compound & space group & system & theory & remark & result \\
\hline
InGa₅N₆ & #1 & neutral vacancy on the Ga sublattice (site 2 of 5), 24-site supercell & B3LYP & - & total spin moment per cell 3 Bohr magnetons; highest spin magnetic moment among all atomic sites 0.544 Bohr magnetons \\
Y2ScInN4 & R3m & C substituting for N (next to 3 In and 3 Y), 25% C & PBEsol & doubtful & total spin moment per cell 0.085 Bohr magnetons; highest spin magnetic moment among all atomic sites 0.037 Bohr magnetons \\
GeSi₂N₄ & #6 & neutral vacancy on the Ge sublattice (site 2 of 2), 28-site supercell & PBE & - & total spin moment per cell 4 Bohr magnetons \\
Ba₃Mn₂O₈ (barium hypomanganate) & #166 & neutral vacancy on the Ba sublattice (6-fold site), 26-site supercell & PBEsol & - & total spin moment per cell 6 Bohr magnetons; highest spin magnetic moment among all atomic sites 1.479 Bohr magnetons \\
BaSrF2I2 & R-3m & Cs substituting for Ba, 1 in 4 & WC & doubtful: the moment doesn't fit the electron count, so bands are partly filled on this k-mesh & total spin moment per cell 0.555 Bohr magnetons; highest spin magnetic moment among all atomic sites 0.045 Bohr magnetons \\
sinoite (disilicon dinitride oxide) & - & neutral vacancy on the Si sublattice, 30-site supercell & PBE & - & total spin moment per cell 4 Bohr magnetons; highest spin magnetic moment among all atomic sites 0.606 Bohr magnetons \\
Ge₂SiN₄ & #9 & neutral vacancy on the Si sublattice, 28-site supercell & PBEsol & - & total spin moment per cell 4.001 Bohr magnetons; highest spin magnetic moment among all atomic sites 0.476 Bohr magnetons \\
Sr₂GaVO₆ & #225 & neutral Ga-on-vanadium antisite defect, 40-site supercell & PBE & doubtful & total spin moment per cell 0.199 Bohr magnetons; highest spin magnetic moment among all atomic sites 0.016 Bohr magnetons \\